Simulation summary

Q: What does r2SCAN give for the strontium tin vanadium oxide SrSnV$_{2}$O$_{8}$ (space group P$\bar{3}$m1, No. 164) ((11$\bar{2}$0) biaxial strain, ε = -3%)?
A: The strain energy E$_{s}$ is 10.83 meV/atom and the average in-plane normal stress (+ tensile, − compressive) is -3.789 GPa.

Q: What does PBEsol give for Ag1 S1 Se1 Y1 (space group P3m1, No. 156) ((0001) biaxial strain, ε = -0.5%)?
A: The strain energy E$_{s}$ is 0.394 meV/atom and the average in-plane normal stress (+ tensile, − compressive) is -0.535 GPa.

Task: estimate the PET-OMat-S (machine-learned potential) result for V2In (space group I4/mmm) (+1.5% uniaxial strain along [001]).
Answer: strain energy E$_{s}$ 1.858 meV/atom and uniaxial normal stress (compression negative) 2.442 GPa

Task: estimate the rMS-RPBEl result for Al2 N1 P1 (space group Pmn2$_{1}$, No. 31) ((001) biaxial strain, ε = +3%).
Answer: strain energy E$_{s}$ 22.38 meV/atom and average in-plane normal stress (+ tensile, − compressive) 7.736 GPa

Task: estimate the PET-OMat-S (machine-learned potential) result for Ge3Si (space group P3m1) (+2% biaxial strain in the (0001) plane).
Answer: strain energy E$_{s}$ 8.947 meV/atom and average in-plane normal stress (+ tensile, − compressive) 3.000 GPa

Task: estimate the PET-MAD-S 1.6+D3(BJ) (machine-learned potential) result for O1-nickel dioxide (space group P$\bar{3}$m1, No. 164) (uniaxial strain ∥ [1$\bar{1}$00]: +1.5%).
Answer: strain energy E$_{s}$ 2.266 meV/atom and uniaxial normal stress (compression negative) 4.807 GPa

Q: What does mBEEF give for thortveitite (Sc2Si2O7) (space group C2/m) (-1.5% biaxial strain in the (100) plane)?
A: The strain energy E$_{s}$ is 4.717 meV/atom and the average in-plane normal stress (+ tensile, − compressive) is -4.173 GPa.

Task: estimate the PET-OMat-S (machine-learned potential) result for Al1 In3 P3 Sb1 (space group R3m, No. 160) (sheared by +3.38% between the [0001] and [11$\bar{2}$0] axes).
Answer: strain energy E$_{s}$ 2.417 meV/atom and shear stress component 0.832 GPa

Task: estimate the PBEsol result for Al6 As5 P1 (space group C222, No. 21) (+1.5% biaxial strain in (001), no Poisson relaxation).
Answer: strain energy E$_{s}$ 4.981 meV/atom and average in-plane normal stress (+ tensile, − compressive) 2.356 GPa

Task: estimate the PBEsol result for As3 Ga2 In4 Sb3 (space group P3m1, No. 156) (uniaxial strain ∥ [1$\bar{1}$00]: +1%).
Answer: strain energy E$_{s}$ 0.601 meV/atom and uniaxial normal stress (compression negative) 0.652 GPa

Q: What does r2SCAN give for Na1 Se1 Te1 Y1 (space group I2$_{1}$2$_{1}$2$_{1}$, No. 24) ((001) biaxial strain, ε = +1.6%)?
A: The strain energy E$_{s}$ is 2.729 meV/atom and the average in-plane normal stress (+ tensile, − compressive) is 0.854 GPa.

Task: estimate the LDA result for Ag1 C1 N1 O1 (space group Cmcm, No. 63) (+2% biaxial strain in (100), no Poisson relaxation) (remark: doubtful: it relaxed to a cell whose proportions differ from the given one's by over 8%).
Answer: strain energy E$_{s}$ 5.213 meV/atom and average in-plane normal stress (+ tensile, − compressive) 2.859 GPa